{"formula": "SnZnS2", "sg": "R3m", "case": "ε_biax = +1.2% in the (0001) plane", "xc": "rev-vdW-DF2", "theoretical bandgap [eV]": 0.9}